fluorinated β-Ga2O3(010) with 11.6 F/nm², top Ga atom (originally bonded to 3 F and 2 O) carrying 2 CF3COO (the surface has 2 F fewer), 1.37 nm² cell | r2SCAN+rVV10 (remark: the surface is metastable, as it has a lower form) | net Bader charge on the Ga atom: 2.12 e | total Bader charge of the ligands: -1.31 e | outward displacement of the Ga atom: 0.19 Å | minimum Ga-surface bond length: 1.87 Å | number of bonds still linking the Ga atom to the surface: 4